Relaxed structures from a DFT study of Er on Y's site in YAl3N4 (Cm)

They can include metastable forms and reference structures, such as a clean host or a free molecule. Learned potentials proposed many of the starting structures, and made any amorphous part.

A periodic cell (Al27ErN36Y8), relaxed in r2SCAN with forces of up to 0.13 eV/Å left:
72
Lattice="0 -9.8123 0 9.1326 0 5.0285 -8.6343 -4.9061 5.0669" pbc="T T T"
N 0.146 -8.19 1.331
N 0.149 -4.906 1.34
N 0.146 -1.621 1.331
Al 1.85 -8.179 2.077
Al 1.855 -4.904 2.08
Al 1.851 -1.629 2.077
Al -1.333 -8.183 2.446
Al -1.334 -4.908 2.448
Al -1.334 -1.634 2.447
N -1.211 -9.814 3.436
N 4.717 -8.181 3.424
N -1.206 -6.546 3.43
N 4.713 -4.908 3.421
N -1.207 -3.271 3.431
N 4.717 -1.637 3.425
N 1.287 -8.173 3.947
N 1.288 -4.902 3.95
N 1.286 -1.63 3.947
N -4.635 -9.81 3.964
N -4.636 -6.536 3.966
N -4.635 -3.271 3.965
Al -5.519 -11.447 4.479
Al 0.401 -9.808 4.464
Al -5.519 -8.174 4.48
Al 6.328 -8.173 4.457
Al 0.403 -6.538 4.464
Al -5.524 -4.903 4.486
Al 6.324 -4.902 4.452
Al 0.403 -3.267 4.464
Al 6.327 -1.631 4.459
Y -2.704 -9.814 5.047
Y 3.218 -8.173 5.034
Y -2.701 -6.539 5.045
Y 3.22 -4.905 5.034
Y -2.701 -3.273 5.046
Y 3.218 -1.64 5.034
Y -8.625 -8.177 5.061
N -2.564 -11.45 6.395
N 3.357 -9.813 6.381
N -2.564 -8.176 6.394
N 3.356 -6.539 6.387
N -2.558 -4.906 6.399
N 3.356 -3.272 6.387
N -5.818 -11.448 6.521
N 0.106 -9.809 6.507
N -5.818 -8.173 6.522
N 6.025 -8.175 6.497
N 0.107 -6.539 6.51
N -5.814 -4.904 6.526
N 6.027 -4.905 6.495
N 0.107 -3.268 6.51
N 6.026 -1.634 6.497
Al -0.858 -11.444 7.135
Al 5.062 -9.81 7.123
Al -0.859 -8.174 7.134
Al 5.063 -6.539 7.125
Al -0.853 -4.904 7.139
Al 5.064 -3.271 7.123
Al -4.046 -11.451 7.505
Al 1.876 -9.815 7.492
Al -4.045 -8.177 7.504
Al 1.875 -6.543 7.498
Al -4.042 -4.909 7.506
Al 1.874 -3.275 7.496
N 2.003 -11.45 8.476
N 2.003 -8.181 8.477
N 1.992 -4.909 8.49
N -1.425 -11.443 9.004
N -1.424 -8.172 9.004
N -1.413 -4.902 9.015
Y 0.507 -11.452 10.086
Er 0.503 -4.905 10.083

A periodic cell (Al27ErN36Y8, charge +2), relaxed in r2SCAN with forces of up to 0.27 eV/Å left:
72
Lattice="0 -9.8123 0 9.1326 0 5.0285 -8.6343 -4.9061 5.0669" pbc="T T T"
Y 0.077 -3.005 0.139
N 0.878 -1.185 1.079
N -0.023 -8.003 1.241
N 2.108 -0.135 1.19
N 0.18 -4.737 1.367
Al 1.634 -8.155 2.038
Al 1.87 -4.942 2.117
Al 2.144 -1.795 2.239
Al -1.334 -4.88 2.444
Al -1.389 -8.094 2.455
Al -1.504 -11.364 2.559
N -1.204 -9.773 3.406
N -1.183 -3.176 3.374
N 4.782 -8.19 3.489
N -1.269 -6.483 3.483
N 4.743 -4.971 3.455
N 4.747 -1.698 3.454
N 1.213 -8.191 3.898
N 7.066 -0.039 3.924
N -4.626 -9.851 3.99
N -4.742 -6.571 3.973
N 1.273 -4.927 3.968
N -4.689 -3.364 4.003
N 1.352 -1.664 3.952
Al 0.409 -9.837 4.448
Al -5.701 -4.972 4.37
Al -5.531 -11.503 4.486
Al -5.547 -8.238 4.499
Al 0.363 -6.555 4.473
Al 6.347 -4.928 4.482
Al 0.425 -3.27 4.452
Al 6.322 -8.063 4.597
Al 6.341 -1.771 4.553
Y 3.159 -8.19 4.972
Y 3.209 -4.938 5.046
Y -2.716 -3.334 5.037
Y 3.261 -11.441 5.099
Y -2.685 -9.829 5.085
Y -2.804 -6.581 5.081
N -2.585 -11.513 6.378
N 3.343 -9.772 6.39
N -2.514 -8.207 6.433
N 3.337 -6.593 6.372
N -2.418 -4.946 6.364
N 3.38 -3.295 6.384
N -5.86 -11.523 6.537
N 0.101 -9.857 6.486
N 0.146 -6.617 6.49
N 6.025 -4.927 6.517
N 0.123 -3.271 6.456
N 6.022 -1.645 6.52
N -5.709 -8.273 6.576
N 6 -8.162 6.552
Al -0.691 -4.955 7.025
Al -0.872 -11.486 7.121
Al 5.016 -6.554 7.145
Al 5.02 -9.767 7.158
Al -0.811 -8.216 7.162
Al 5.04 -3.344 7.16
Al 1.86 -3.264 7.436
Al -4.049 -11.506 7.513
Al 1.854 -9.837 7.487
Al -3.971 -8.265 7.544
Al 1.855 -6.612 7.473
Al -3.245 -4.927 7.953
N 2.013 -11.487 8.448
N 1.844 -4.918 8.351
N 1.928 -8.245 8.544
N -1.396 -11.455 9.009
N -1.341 -8.212 9.078
Er 0.401 -14.491 9.956
Y 0.531 -11.235 10.039

A periodic cell (Al27ErN36Y8, charge +1, atomic moments summing to 0.6 μB), relaxed in r2SCAN with forces of up to 0.24 eV/Å left:
72
Lattice="0 -9.8123 0 9.1326 0 5.0285 -8.6343 -4.9061 5.0669" pbc="T T T"
Y 0.103 -2.975 0.241
N 1.211 -1.173 0.996
N 0.001 -8.051 1.246
N 0.175 -4.782 1.363
Al 1.68 -8.17 2.02
Al 1.87 -4.952 2.109
Al 2.308 -1.777 2.279
Al -1.589 -11.383 2.401
Al -1.385 -8.117 2.446
Al -1.342 -4.883 2.442
N -1.192 -3.163 3.336
N -1.208 -9.822 3.355
N 4.728 -1.708 3.441
N 4.766 -8.188 3.484
N -1.285 -6.501 3.476
N 4.762 -4.983 3.469
N 1.202 -8.194 3.883
N 7.038 -0.022 3.905
N -4.64 -9.829 4.001
N -4.744 -6.561 3.964
N 1.254 -4.933 3.958
N -4.685 -3.345 3.996
N 1.408 -1.666 3.955
Al 0.416 -9.862 4.406
Al -5.692 -4.951 4.397
Al 0.425 -3.251 4.42
Al -5.535 -11.49 4.477
Al -5.565 -8.216 4.511
Al 0.347 -6.559 4.471
Al 6.359 -4.924 4.498
Al 6.32 -8.077 4.58
Al 6.385 -1.758 4.606
Er 8.997 -9.723 5.008
Y 3.138 -8.17 4.968
Y 3.194 -4.936 5.028
Y -2.704 -3.33 5.012
Y -2.672 -9.825 5.052
Y -2.819 -6.581 5.086
Y 3.306 -11.44 5.163
N -6.295 -4.978 6.275
N -2.595 -11.504 6.362
N 3.292 -9.722 6.397
N -2.498 -8.215 6.424
N 3.316 -6.575 6.376
N -2.423 -4.938 6.355
N 0.098 -3.259 6.443
N 3.315 -3.337 6.396
N -5.854 -11.513 6.534
N 5.808 -11.455 6.531
N 0.086 -9.856 6.474
N 5.988 -8.165 6.545
N 0.138 -6.603 6.495
N 6.008 -4.921 6.524
N -5.665 -8.316 6.594
Al -0.884 -11.476 7.116
Al 5.003 -6.55 7.141
Al -0.703 -4.94 7.051
Al 4.964 -9.752 7.168
Al -0.805 -8.213 7.179
Al 4.981 -3.343 7.165
Al -4.047 -11.504 7.507
Al 1.817 -9.806 7.498
Al -3.941 -8.29 7.55
Al 1.844 -6.59 7.502
Al 1.812 -3.27 7.456
Al -3.271 -4.933 7.939
N 2.009 -11.466 8.436
N 1.808 -4.9 8.404
N 1.904 -8.221 8.561
N -1.402 -11.456 9.007
N -1.328 -8.219 9.088
Y 0.53 -11.272 10.036

A periodic cell (Al54ErN72Y17), relaxed in r2SCAN:
144
Lattice="-6.4205 -3.2708 -10.0826 -5.9223 -11.4476 0.0128 -11.8446 6.5415 0.0256" pbc="T T T"
Y -12.334 -11.455 -10.069
Y -18.258 -9.812 -10.055
Y -12.334 -8.18 -10.068
Y -18.258 -6.541 -10.055
Y -12.332 -4.908 -10.068
Y -18.256 -3.267 -10.055
Y -12.332 -1.636 -10.069
N -12.193 -13.102 -8.733
N -12.191 -9.817 -8.721
N -18.112 -8.176 -8.706
N -12.191 -6.544 -8.72
N -18.114 -4.904 -8.707
N -12.192 -3.272 -8.72
N -18.113 -1.631 -8.709
N -12.192 -0.001 -8.72
N -18.115 1.654 -8.722
N -15.445 -9.813 -8.6
N -21.362 -8.177 -8.584
N -9.523 -8.179 -8.613
N -15.445 -6.542 -8.6
N -21.369 -4.909 -8.587
N -9.523 -4.907 -8.614
N -15.445 -3.271 -8.6
N -9.524 -1.636 -8.614
N -15.447 0.002 -8.601
Al -10.485 -9.814 -7.983
Al -16.406 -8.177 -7.969
Al -22.332 -6.547 -7.962
Al -10.485 -6.543 -7.983
Al -16.408 -4.906 -7.97
Al -10.485 -3.272 -7.983
Al -16.407 -1.634 -7.971
Al -10.485 0 -7.983
Al -16.41 1.641 -7.976
Al -13.675 -9.814 -7.615
Al -19.596 -8.176 -7.599
Al -13.676 -6.542 -7.614
Al -19.599 -4.906 -7.601
Al -7.751 -4.901 -7.633
Al -13.676 -3.271 -7.613
Al -19.598 -1.633 -7.603
Al -7.752 -1.641 -7.632
Al -13.677 0.001 -7.614
N -13.551 -11.452 -6.634
N -13.553 -8.178 -6.628
N -19.474 -6.54 -6.613
N -7.629 -6.537 -6.647
N -13.553 -4.906 -6.627
N -19.475 -3.269 -6.615
N -7.632 -3.271 -6.641
N -13.555 -1.635 -6.627
N -13.551 1.636 -6.627
N -11.05 -9.813 -6.114
N -16.972 -8.177 -6.1
N -11.051 -6.542 -6.114
N -16.974 -4.906 -6.101
N -11.052 -3.271 -6.115
N -16.973 -1.635 -6.102
N -5.13 -1.636 -6.132
N -11.051 -0.001 -6.114
N -16.976 1.636 -6.107
Al -11.939 -11.449 -5.604
Al -11.939 -8.178 -5.602
Al -17.861 -6.542 -5.587
Al -11.94 -4.907 -5.601
Al -17.861 -3.271 -5.588
Al -6.018 -3.271 -5.617
Al -11.94 -1.636 -5.602
Al -17.861 0.001 -5.592
Al -11.939 1.634 -5.601
Y -9.123 -9.814 -5.025
Y -15.046 -8.174 -5.011
Y -20.97 -6.54 -5.001
Y -9.121 -6.541 -5.03
Y -15.047 -4.906 -5.013
Y -9.125 -3.271 -5.027
Y -15.047 -1.638 -5.011
Y -9.121 0 -5.03
Y -15.048 1.635 -5.017
N -8.976 -11.448 -3.673
N -8.98 -8.176 -3.681
N -14.905 -6.538 -3.661
N -8.981 -4.907 -3.68
N -14.906 -3.275 -3.661
N -8.981 -1.635 -3.679
N -14.903 0.001 -3.667
N -8.98 1.634 -3.681
N -14.902 3.27 -3.668
N -12.235 -8.177 -3.558
N -6.312 -6.541 -3.574
N -12.235 -4.907 -3.558
N -6.311 -3.27 -3.572
N -12.236 -1.637 -3.558
N -6.311 -0.001 -3.573
N -12.233 1.634 -3.559
N -18.155 -6.542 -3.543
N -18.155 -3.271 -3.544
Al -7.274 -8.176 -2.942
Al -13.197 -6.541 -2.926
Al -19.114 -4.907 -2.911
Al -7.275 -4.906 -2.942
Al -13.199 -3.273 -2.926
Al -7.274 -1.636 -2.942
Al -13.197 0 -2.929
Al -7.275 1.635 -2.942
Al -13.197 3.269 -2.93
Al -10.463 -8.176 -2.572
Al -16.389 -6.54 -2.554
Al -10.465 -4.906 -2.572
Al -16.39 -3.271 -2.553
Al -4.54 -3.269 -2.586
Al -10.465 -1.635 -2.572
Al -16.388 0.002 -2.56
Al -4.542 0.001 -2.585
Al -10.464 1.634 -2.573
N -10.337 -9.813 -1.586
N -10.343 -6.541 -1.586
N -16.278 -4.906 -1.557
N -4.42 -4.904 -1.6
N -10.343 -3.271 -1.586
N -16.265 -1.632 -1.574
N -4.416 -1.633 -1.599
N -10.341 0 -1.587
N -10.342 3.269 -1.588
N -7.84 -8.176 -1.074
N -13.766 -6.541 -1.058
N -7.841 -4.906 -1.074
N -13.766 -3.273 -1.058
N -7.839 -1.636 -1.073
N -13.763 -0.001 -1.061
N -1.903 -0.001 -1.074
N -7.84 1.635 -1.073
N -13.763 3.27 -1.061
Al -8.724 -9.813 -0.557
Al -8.729 -6.542 -0.561
Al -8.729 -3.271 -0.56
Al -2.803 -1.635 -0.57
Al -8.728 -0.001 -0.56
Al -8.729 3.27 -0.56
Al -14.656 -4.907 -0.54
Al -14.652 -1.636 -0.547
Al -14.65 1.635 -0.548
Er -17.762 -4.904 0.035
Y -11.835 3.276 0.025

A periodic cell (Al27ErN36Y8), relaxed in HSE06 with forces of up to 0.22 eV/Å left:
72
Lattice="0 -9.8123 0 9.1326 0 5.0285 -8.6343 -4.9061 5.0669" pbc="T T T"
N 0.146 -8.18 1.335
N 0.148 -4.905 1.333
N 0.147 -1.633 1.335
Al 1.854 -8.179 2.08
Al 1.852 -4.904 2.08
Al 1.854 -1.629 2.08
Al -1.33 -4.907 2.447
Al -1.332 -8.18 2.452
Al -1.331 -1.634 2.45
N -1.211 -9.814 3.441
N 4.711 -8.178 3.428
N -1.213 -6.542 3.437
N 4.709 -4.906 3.425
N -1.213 -3.272 3.437
N 4.712 -1.635 3.429
N -4.63 -9.809 3.965
N 1.291 -8.175 3.951
N -4.63 -6.539 3.967
N 1.293 -4.903 3.953
N -4.63 -3.268 3.968
N 1.292 -1.633 3.951
Al -5.522 -11.445 4.476
Al 0.402 -9.811 4.465
Al -5.521 -8.175 4.477
Al 6.323 -8.173 4.454
Al 0.402 -6.54 4.462
Al -5.521 -4.904 4.479
Al 6.323 -4.906 4.451
Al 0.401 -3.269 4.462
Al 6.324 -1.637 4.455
Y 3.219 -11.44 5.037
Y 3.218 -8.182 5.036
Y 3.219 -4.909 5.038
Y -8.624 -11.447 5.062
Y -2.703 -9.81 5.05
Y -2.702 -6.544 5.05
Y -2.701 -3.271 5.051
N -2.566 -11.448 6.39
N 3.358 -9.812 6.377
N -2.565 -8.176 6.391
N 3.357 -6.543 6.377
N -2.565 -4.907 6.393
N 3.357 -3.271 6.375
N -5.818 -11.447 6.521
N 0.104 -9.812 6.51
N -5.819 -8.175 6.521
N 6.027 -8.174 6.497
N 0.104 -6.54 6.508
N -5.813 -4.904 6.522
N 6.026 -4.903 6.497
N 0.106 -3.27 6.509
N 6.027 -1.635 6.497
Al -0.86 -11.448 7.136
Al 5.063 -9.811 7.122
Al -0.859 -8.175 7.137
Al 5.062 -6.54 7.122
Al -0.858 -4.905 7.134
Al 5.062 -3.269 7.124
Al -4.042 -11.449 7.505
Al 1.88 -9.812 7.49
Al -4.042 -8.176 7.505
Al 1.879 -6.544 7.49
Al -4.043 -4.907 7.508
Al 1.88 -3.268 7.49
N 1.997 -11.446 8.479
N 1.999 -8.178 8.479
N 2.001 -4.906 8.477
N -1.419 -11.445 9.009
N -1.42 -8.178 9.009
N -1.425 -4.904 9.007
Y 0.509 -8.17 10.086
Er 0.504 -4.908 10.084

A periodic cell (Al27ErN36Y8, charge +1, net moment 1 μB), relaxed in HSE06:
72
Lattice="0 -9.8123 0 9.1326 0 5.0285 -8.6343 -4.9061 5.0669" pbc="T T T"
N 0.078 -8.185 1.289
N 0.077 -1.63 1.291
N 0.145 -4.905 1.363
Al 1.769 -8.132 2.059
Al 1.85 -4.904 2.101
Al 1.769 -1.675 2.059
Al -1.353 -8.177 2.469
Al -1.346 -4.907 2.459
Al -1.353 -1.638 2.47
N -1.23 -9.813 3.44
N 4.715 -4.907 3.425
N 4.792 -8.151 3.482
N -1.238 -6.546 3.452
N -1.24 -3.269 3.456
N 4.795 -1.665 3.483
N 7.074 -9.81 3.912
N 1.269 -8.175 3.915
N 1.269 -1.631 3.915
N -4.629 -9.809 3.967
N -4.681 -6.517 3.96
N 1.282 -4.903 3.962
N -4.682 -3.288 3.959
Al 0.385 -9.81 4.447
Al -5.625 -4.904 4.373
Al -5.529 -11.442 4.465
Al -5.529 -8.176 4.466
Al 0.387 -6.543 4.452
Al 6.329 -4.904 4.459
Al 0.386 -3.264 4.453
Al 6.347 -8.054 4.585
Al 6.349 -1.756 4.587
Y 3.204 -8.18 4.995
Y 3.215 -4.906 5.037
Y 3.204 -1.63 4.993
Y -8.594 -11.418 5.054
Y -2.703 -9.812 5.065
Y -8.593 -8.204 5.053
Y -2.75 -6.531 5.051
Y -2.754 -3.285 5.054
N 3.358 -9.812 6.341
N -6.193 -4.903 6.315
N -2.564 -11.464 6.392
N -2.563 -8.162 6.393
N 3.359 -6.558 6.356
N -2.417 -4.908 6.363
N 3.358 -3.253 6.354
N -5.829 -11.458 6.528
N 0.101 -9.811 6.489
N -5.83 -8.163 6.528
N 6.023 -8.162 6.533
N 0.143 -6.57 6.486
N 6.014 -4.904 6.498
N 0.143 -3.239 6.488
N 6.023 -1.648 6.535
Al -0.695 -4.905 7.04
Al -0.854 -11.443 7.128
Al 5.046 -9.811 7.127
Al -0.853 -8.179 7.128
Al 5.045 -6.53 7.126
Al 5.044 -3.279 7.126
Al -4.033 -11.452 7.512
Al 1.881 -9.813 7.463
Al -4.032 -8.174 7.512
Al 1.879 -6.574 7.459
Al 1.879 -3.24 7.459
Al -3.251 -4.907 7.948
N 1.886 -4.907 8.409
N 2.003 -11.435 8.46
N 2.005 -8.191 8.459
N -1.387 -11.418 9.021
N -1.385 -8.203 9.021
Er 0.406 -4.908 10.037

A periodic cell (Al27ErN36Y8, charge +2), relaxed in HSE06 with forces of up to 0.22 eV/Å left:
72
Lattice="0 -9.8123 0 9.1326 0 5.0285 -8.6343 -4.9061 5.0669" pbc="T T T"
Y 0.081 -3.007 0.132
N 0.88 -1.194 1.078
N 2.099 -0.146 1.187
N -0.027 -7.986 1.254
N 0.177 -4.728 1.367
Al 1.633 -8.154 2.036
Al 1.869 -4.942 2.116
Al 2.138 -1.802 2.239
Al -1.333 -4.88 2.448
Al -1.393 -8.098 2.462
Al -1.511 -11.371 2.558
N -1.21 -9.785 3.411
N -1.191 -3.175 3.382
N 4.779 -8.189 3.492
N -1.271 -6.484 3.488
N 4.743 -4.969 3.461
N 4.746 -1.698 3.46
N 1.22 -8.194 3.898
N 7.044 -0.037 3.913
N -4.621 -9.852 3.993
N -4.733 -6.572 3.978
N 1.277 -4.926 3.969
N -4.682 -3.367 4.005
N 1.354 -1.663 3.955
Al 0.407 -9.836 4.449
Al -5.701 -4.976 4.367
Al -5.531 -11.506 4.482
Al -5.546 -8.239 4.494
Al 0.365 -6.555 4.469
Al 6.347 -4.923 4.487
Al 0.424 -3.269 4.451
Al 6.319 -8.056 4.602
Al 6.339 -1.771 4.553
Y 3.163 -8.192 4.974
Y 3.213 -4.936 5.047
Y -2.715 -3.333 5.037
Y 3.26 -11.44 5.094
Y -2.685 -9.83 5.09
Y -2.797 -6.581 5.08
N -2.585 -11.514 6.376
N 3.343 -9.774 6.386
N -2.514 -8.204 6.429
N 3.339 -6.596 6.364
N -2.42 -4.946 6.361
N 3.383 -3.291 6.375
N -5.858 -11.523 6.536
N 0.1 -9.855 6.487
N 0.149 -6.617 6.487
N 6.024 -4.927 6.522
N 0.124 -3.269 6.455
N 6.026 -1.647 6.522
N -5.705 -8.274 6.578
N 5.998 -8.161 6.556
Al -0.689 -4.955 7.017
Al -0.871 -11.484 7.123
Al 5.016 -6.553 7.147
Al 5.02 -9.767 7.159
Al -0.811 -8.214 7.164
Al 5.04 -3.345 7.161
Al 1.867 -3.262 7.431
Al -4.044 -11.503 7.517
Al 1.857 -9.839 7.489
Al -3.966 -8.264 7.547
Al 1.861 -6.614 7.469
Al -3.257 -4.927 7.945
N 1.86 -4.919 8.336
N 2.009 -11.488 8.452
N 1.929 -8.246 8.544
N -1.393 -11.449 9.013
N -1.338 -8.209 9.081
Er 0.388 -14.488 9.943
Y 0.531 -11.231 10.047

A periodic cell (Al27ErN36Y8, charge +1, net moment 1 μB), relaxed in HSE06 with forces of up to 0.12 eV/Å left:
72
Lattice="0 -9.8123 0 9.1326 0 5.0285 -8.6343 -4.9061 5.0669" pbc="T T T"
Y 0.113 -2.976 0.231
N 1.223 -1.182 0.979
N -0.003 -8.039 1.256
N 0.178 -4.772 1.362
Al 1.68 -8.171 2.019
Al 1.874 -4.954 2.112
Al 2.296 -1.786 2.276
Al -1.595 -11.389 2.4
Al -1.34 -4.881 2.443
Al -1.39 -8.116 2.453
N -1.2 -3.165 3.345
N -1.216 -9.828 3.357
N 4.725 -1.71 3.445
N 4.765 -8.188 3.488
N -1.288 -6.499 3.483
N 4.761 -4.984 3.478
N 1.207 -8.198 3.885
N 7.017 -0.02 3.898
N -4.634 -9.827 4.002
N -4.737 -6.561 3.969
N 1.259 -4.933 3.961
N -4.682 -3.346 3.998
N 7.313 -3.308 4.028
N 1.405 -1.666 3.955
Al 0.409 -9.861 4.404
Al -5.7 -4.953 4.395
Al 0.423 -3.252 4.42
Al -5.531 -11.49 4.476
Al -5.568 -8.214 4.507
Al 0.347 -6.559 4.468
Al 6.36 -4.919 4.501
Al 6.317 -8.068 4.584
Al 6.372 -1.761 4.6
Er 8.984 -9.718 5.001
Y 3.143 -8.173 4.969
Y 3.197 -4.935 5.03
Y -2.706 -3.323 5.013
Y -2.669 -9.832 5.054
Y -2.811 -6.578 5.088
Y 3.306 -11.442 5.153
N -6.308 -4.989 6.266
N -2.592 -11.504 6.36
N 3.293 -9.729 6.391
N -2.499 -8.215 6.418
N 3.317 -6.578 6.371
N -2.426 -4.935 6.35
N 0.099 -3.258 6.445
N 3.317 -3.332 6.389
N -5.852 -11.516 6.536
N 5.811 -11.457 6.53
N 0.086 -9.853 6.478
N 5.987 -8.163 6.547
N 0.141 -6.604 6.494
N 6.008 -4.921 6.527
N -5.66 -8.317 6.6
Al -0.703 -4.94 7.041
Al -0.881 -11.474 7.117
Al 5.003 -6.548 7.145
Al 4.964 -9.752 7.168
Al -0.807 -8.211 7.181
Al 4.98 -3.345 7.168
Al -4.038 -11.502 7.511
Al 1.822 -9.809 7.499
Al 1.847 -6.591 7.502
Al 1.818 -3.268 7.454
Al -3.935 -8.294 7.553
Al -3.278 -4.935 7.932
N 2.008 -11.466 8.443
N 1.81 -4.899 8.395
N 1.903 -8.224 8.559
N -1.396 -11.451 9.012
Y 0.532 -11.271 10.043

A periodic cell (Al27ErN36Y8, charge +2), relaxed in DD-RSH-CAM with forces of up to 0.13 eV/Å left:
72
Lattice="0 -9.8123 0 9.1326 0 5.0285 -8.6343 -4.9061 5.0669" pbc="T T T"
Y 0.084 -3.019 0.119
N 0.876 -1.198 1.061
N 2.086 -0.152 1.176
N -0.029 -7.989 1.256
N 0.175 -4.726 1.369
Al 1.626 -8.156 2.037
Al 1.865 -4.938 2.119
Al 2.114 -1.803 2.23
Al -1.393 -8.098 2.46
Al -1.332 -4.876 2.452
Al -1.528 -11.375 2.573
N -1.214 -9.787 3.414
N -1.196 -3.177 3.394
N 4.789 -8.187 3.499
N -1.269 -6.485 3.488
N 4.746 -4.964 3.462
N 4.761 -1.695 3.47
N 1.221 -8.197 3.898
N 1.347 -1.666 3.949
N 7.042 -0.038 3.917
N -4.623 -9.852 3.993
N -4.729 -6.573 3.976
N 1.277 -4.927 3.97
N -4.685 -3.366 4.003
Al 0.403 -9.836 4.442
Al -5.7 -4.98 4.361
Al -5.534 -11.507 4.479
Al -5.544 -8.236 4.486
Al 0.363 -6.556 4.464
Al 6.347 -4.921 4.486
Al 0.42 -3.271 4.45
Al 6.321 -8.052 4.605
Al 6.341 -1.775 4.559
Y 3.166 -8.196 4.972
Y 3.215 -4.935 5.044
Y -2.724 -3.331 5.045
Y 3.259 -11.445 5.084
Y -2.688 -9.829 5.091
Y -2.793 -6.575 5.081
N -2.581 -11.51 6.378
N 3.343 -9.782 6.382
N -2.516 -8.201 6.427
N 3.341 -6.598 6.358
N -2.415 -4.944 6.365
N 3.383 -3.29 6.371
N -5.862 -11.522 6.542
N 0.1 -9.854 6.489
N 0.15 -6.615 6.488
N 6.022 -4.927 6.527
N 0.127 -3.269 6.46
N 6.026 -1.649 6.528
N -5.708 -8.268 6.587
N 5.997 -8.162 6.56
Al -0.687 -4.954 7.008
Al -0.87 -11.482 7.126
Al 5.013 -6.555 7.146
Al 5.014 -9.767 7.16
Al -0.815 -8.213 7.161
Al 5.035 -3.348 7.161
Al 1.875 -3.263 7.431
Al -4.033 -11.502 7.522
Al 1.862 -9.84 7.489
Al 1.865 -6.612 7.464
Al -3.962 -8.257 7.55
Al -3.242 -4.926 7.952
N 1.87 -4.92 8.331
N 2.008 -11.489 8.456
N 1.936 -8.245 8.539
N -1.391 -11.447 9.018
N -1.336 -8.209 9.08
Er 0.397 -14.484 9.937
Y 0.531 -11.227 10.051

A periodic cell (Al27ErN36Y8), relaxed in DD-RSH-CAM with forces of up to 0.11 eV/Å left:
72
Lattice="0 -9.8123 0 9.1326 0 5.0285 -8.6343 -4.9061 5.0669" pbc="T T T"
N 0.147 -8.177 1.333
N 0.145 -4.907 1.333
N 0.146 -1.635 1.332
Al 1.85 -8.177 2.08
Al 1.848 -4.904 2.081
Al 1.849 -1.632 2.08
Al -1.326 -8.179 2.449
Al -1.326 -1.635 2.449
Al -1.327 -4.906 2.45
N -1.211 -9.813 3.439
N 4.713 -8.177 3.429
N -1.21 -6.543 3.438
N 4.713 -4.907 3.428
N -1.209 -3.27 3.438
N 4.712 -1.636 3.428
N -4.63 -9.81 3.966
N 1.292 -8.175 3.952
N -4.629 -6.539 3.968
N 1.292 -4.904 3.953
N -4.629 -3.268 3.968
N 1.292 -1.632 3.952
Al 6.324 -8.175 4.45
Al 6.324 -4.904 4.448
Al 6.323 -1.635 4.45
Al -5.52 -11.446 4.473
Al 0.399 -9.81 4.46
Al -5.521 -8.175 4.473
Al 0.401 -6.54 4.459
Al -5.52 -4.904 4.477
Al 0.402 -3.268 4.458
Y -2.704 -9.814 5.049
Y 3.218 -8.174 5.036
Y -2.702 -6.541 5.048
Y 3.218 -4.905 5.036
Y -2.702 -3.271 5.047
Y 3.218 -1.64 5.036
N -2.565 -11.449 6.389
N 3.355 -9.813 6.374
N -2.566 -8.177 6.388
N 3.355 -6.541 6.376
N -2.564 -4.906 6.387
N 3.355 -3.272 6.377
N -5.819 -11.446 6.525
N 0.104 -9.811 6.512
N -5.819 -8.175 6.524
N 6.024 -8.175 6.5
N 0.104 -6.54 6.513
N -5.815 -4.905 6.529
N 6.024 -4.905 6.5
N 0.104 -3.269 6.512
N 6.025 -1.634 6.499
Al -0.863 -11.446 7.136
Al 5.058 -9.811 7.122
Al -0.864 -8.176 7.135
Al 5.058 -6.54 7.124
Al -0.862 -4.905 7.135
Al 5.058 -3.27 7.123
Al -4.038 -11.448 7.506
Al 1.884 -9.813 7.493
Al -4.038 -8.178 7.506
Al 1.884 -6.542 7.494
Al -4.035 -4.906 7.507
Al 1.883 -3.271 7.494
N 2.001 -11.447 8.481
N 2 -8.177 8.481
N 2.003 -4.907 8.484
N -1.42 -11.445 9.008
N -1.42 -8.175 9.008
N -1.422 -4.904 9.008
Y 0.507 -11.449 10.089
Y 0.507 -8.177 10.089
Er 0.504 -4.904 10.087

A periodic cell (Al27ErN36Y8, charge +1, net moment 1 μB), relaxed in DD-RSH-CAM with forces of up to 0.13 eV/Å left:
72
Lattice="0 -9.8123 0 9.1326 0 5.0285 -8.6343 -4.9061 5.0669" pbc="T T T"
N 0.075 -8.178 1.29
N 0.074 -1.638 1.293
N 0.144 -4.905 1.363
Al 1.759 -8.127 2.06
Al 1.845 -4.904 2.101
Al 1.76 -1.68 2.06
Al -1.35 -8.175 2.469
Al -1.342 -4.907 2.462
Al -1.35 -1.64 2.47
N -1.229 -9.813 3.441
N 4.718 -4.907 3.427
N 4.796 -8.153 3.484
N -1.236 -6.546 3.456
N -1.238 -3.269 3.459
N 4.799 -1.663 3.485
N 7.071 -9.81 3.911
N 1.27 -8.175 3.916
N 1.269 -1.631 3.916
N -4.63 -9.809 3.967
N -4.678 -6.518 3.959
N 1.282 -4.902 3.962
N -4.68 -3.288 3.958
Al 0.384 -9.81 4.443
Al 0.387 -6.543 4.449
Al -5.621 -4.904 4.362
Al -5.531 -11.444 4.46
Al -5.53 -8.175 4.462
Al 6.329 -4.904 4.457
Al 0.386 -3.264 4.451
Al 6.345 -8.053 4.584
Al 6.348 -1.757 4.586
Y 3.204 -8.182 4.994
Y 3.215 -4.906 5.036
Y 3.205 -1.629 4.992
Y -8.595 -11.416 5.053
Y -2.705 -9.812 5.064
Y -8.594 -8.206 5.053
Y -2.75 -6.531 5.053
Y -2.752 -3.285 5.054
N 3.358 -9.812 6.341
N -6.196 -4.903 6.313
N -2.565 -11.464 6.391
N -2.564 -8.162 6.392
N 3.358 -6.559 6.353
N -2.419 -4.908 6.365
N 3.358 -3.252 6.351
N -5.831 -11.458 6.532
N 0.1 -9.811 6.492
N -5.831 -8.163 6.532
N 6.021 -8.161 6.534
N 0.142 -6.569 6.49
N 6.013 -4.904 6.502
N 0.142 -3.24 6.491
N 6.021 -1.649 6.536
Al -0.699 -4.905 7.035
Al -0.858 -11.442 7.128
Al 5.042 -9.811 7.127
Al -0.857 -8.18 7.128
Al 5.041 -6.53 7.124
Al 5.04 -3.278 7.124
Al -4.027 -11.453 7.515
Al 1.885 -9.813 7.464
Al -4.026 -8.173 7.515
Al 1.882 -6.574 7.458
Al 1.883 -3.24 7.457
Al -3.239 -4.907 7.954
N 1.897 -4.906 8.404
N 2.006 -11.436 8.459
N 2.007 -8.19 8.459
N -1.388 -11.418 9.022
N -1.387 -8.203 9.022
Er 0.407 -4.908 10.037
